Computed values

According to LAK with a full core hole on r2SCAN geometries, an O atom (neighbours Zn at 1.89 Å (which has 4 O), Zn at 1.91 Å (3 O), In at 2.07 Å (5 O); 2.46 Å from the defect) at an O vacancy (charge 0; the missing O was bonded to 1 In, 1 Ga and 1 Zn; nearest metals In at 1.4 Å, Ga at 1.6 Å, Zn at 2.3 Å, Zn at 2.8 Å and Zn at 3.0 Å) in InGaZnO₄ (amorphous) (broadened by 1 eV, energy scale aligned to the experimental peak of ZnO) (remark: such values missed their lab check; a learned potential made the glass) has an O K-edge absorption threshold (taken at a cross-section of 0.25 Mb) of 531.67 eV, a center of gravity of the O K-edge absorption from 528 to 548 eV of 538.40 eV, an E_peak (O K-edge XAS, peak 1 of 3) of 533.2 eV, a position of the 2nd of 3 oxygen K-edge absorption peaks of 535.5 eV and an oxygen K-edge NEXAFS peak position (3rd peak out of 3) of 539.6 eV.

According to LAK with a full core hole on r2SCAN geometries, an O atom (neighbours In at 2.09 Å (which has 6 O), In at 2.11 Å (6 O), In at 2.24 Å (6 O), In at 2.25 Å (6 O)) in a-In–Ga–Zn–O with cation ratio In:Ga:Zn = 5:1:3 (no defects, quench #1, broadening = 1 eV, energy calibrated to expt. ZnO peak) (remark: such values missed their lab check; a learned potential made the glass) has an O K-edge absorption threshold (taken at a cross-section of 0.25 Mb) of 531.59 eV, a center of gravity of the O K-edge absorption from 528 to 548 eV of 538.60 eV, an E_peak (O K-edge XAS, peak 1 of 3) of 533.0 eV, a position of the 2nd of 3 oxygen K-edge absorption peaks of 538.0 eV and an oxygen K-edge NEXAFS peak position (3rd peak out of 3) of 541.7 eV.

According to LAK with a full core hole on r2SCAN geometries, an O atom (neighbours Zn at 1.93 Å (which has 4 O), Zn at 2.02 Å (5 O), Zn at 2.05 Å (4 O), In at 2.12 Å (5 O)) in a-In–Ga–Zn–O with cation ratio In:Ga:Zn = 1:3:6 (no defects, quench #3, broadening = 1 eV, energy calibrated to expt. ZnO peak) (remark: such values missed their lab check; a learned potential made the glass) has an O K-edge absorption threshold (taken at a cross-section of 0.25 Mb) of 531.81 eV, a center of gravity of the O K-edge absorption from 528 to 548 eV of 538.71 eV, an E_peak (O K-edge XAS, peak 1 of 3) of 534.3 eV, a position of the 2nd of 3 oxygen K-edge absorption peaks of 538.3 eV and an oxygen K-edge NEXAFS peak position (3rd peak out of 3) of 541.4 eV.

At the r2SCAN with a full core hole level, an O atom (neighbours Zn at 2.01 Å (which has 4 O), In at 2.14 Å (5 O), In at 2.21 Å (6 O), In at 2.23 Å (5 O)) in a-In–Ga–Zn–O with cation ratio In:Ga:Zn = 3:1:2 (no defects, quench #4, broadening = 1 eV, energy calibrated to expt. ZnO peak) (remark: such values missed their lab check; a learned potential made the glass) shows an O K-edge absorption threshold (taken at a cross-section of 0.25 Mb) of 531.42 eV, a center of gravity of the O K-edge absorption from 528 to 548 eV of 538.18 eV, an E_peak (O K-edge XAS, peak 1 of 3) of 532.7 eV, a position of the 2nd of 3 oxygen K-edge absorption peaks of 537.3 eV and an oxygen K-edge NEXAFS peak position (3rd peak out of 3) of 540.1 eV.

At the r2SCAN with a full core hole level, an O atom (neighbours Ga at 1.85 Å (which has 5 O), Ga at 1.94 Å (5 O), Ga at 2.00 Å (5 O)) in amorphous Ga2O3 (defect-free, quenched sample 3, 1 eV broadening, energy scale calibrated to ZnO's measured peak) (remark: such values missed their lab check; a learned potential made the glass) shows an O K-edge absorption threshold (taken at a cross-section of 0.25 Mb) of 532.83 eV, a center of gravity of the O K-edge absorption from 528 to 548 eV of 538.77 eV and an oxygen K-shell absorption peak energy E_p (only peak) of 534.6 eV.

According to LAK with a full core hole on r2SCAN geometries, an O atom (neighbours Zn at 2.03 Å (which has 4 O), Zn at 2.11 Å (4 O), In at 2.11 Å (6 O), In at 2.32 Å (6 O)) in a-In–Ga–Zn–O with cation ratio In:Ga:Zn = 1:1:2 (no defects, quench #4, broadening = 1 eV, energy calibrated to expt. ZnO peak) (remark: such values missed their lab check; a learned potential made the glass) has an O K-edge absorption threshold (taken at a cross-section of 0.25 Mb) of 531.45 eV, a center of gravity of the O K-edge absorption from 528 to 548 eV of 538.07 eV, an E_peak (O K-edge XAS, peak 1 of 4) of 533.4 eV, a position of the 2nd of 4 oxygen K-edge absorption peaks of 536.9 eV, an oxygen K-edge NEXAFS peak position (3rd peak out of 4) of 540.1 eV and a 4th peak energy in O K-XANES (of 4 peaks) of 545.5 eV.

At the r2SCAN with half a core hole level, an O atom (neighbours In at 2.11 Å (which has 5 O), In at 2.12 Å (6 O), In at 2.21 Å (6 O), In at 2.45 Å (6 O)) in indium gallium oxide (amorphous, 3 In per 1 Ga) (no defects, quench #2, broadening = 1 eV, energy calibrated to expt. ZnO peak) (remark: such values missed their lab check; a learned potential made the glass) shows an O K-edge absorption threshold (taken at a cross-section of 0.25 Mb) of 531.21 eV, a center of gravity of the O K-edge absorption from 528 to 548 eV of 538.28 eV, an E_peak (O K-edge XAS, peak 1 of 3) of 533.3 eV, a position of the 2nd of 3 oxygen K-edge absorption peaks of 539.1 eV and an oxygen K-edge NEXAFS peak position (3rd peak out of 3) of 541.0 eV.

At the r2SCAN with half a core hole level, an O atom (neighbours In at 2.14 Å (which has 6 O), In at 2.18 Å (5 O), In at 2.18 Å (6 O), In at 2.21 Å (5 O)) in amorphous In-Ga-Zn oxide (In:Ga:Zn = 3:1:1) (defect-free, quenched sample 1, 1 eV broadening, energy scale calibrated to ZnO's measured peak) (remark: such values missed their lab check; a learned potential made the glass) shows an O K-edge absorption threshold (taken at a cross-section of 0.25 Mb) of 531.49 eV, a center of gravity of the O K-edge absorption from 528 to 548 eV of 538.56 eV, an E_peak (O K-edge XAS, peak 1 of 2) of 533.5 eV and a position of the 2nd of 2 oxygen K-edge absorption peaks of 539.2 eV.